Simulation summary

compound	symmetry	system	functional	remark	E(ε) − E(0) [meV per atom]
LaPdCuZn	R3m	under biaxial strain of -3.6% in the (11-20) plane, other dimensions fixed	r2SCAN	doubtful: two programs disagree under PBEsol	30.87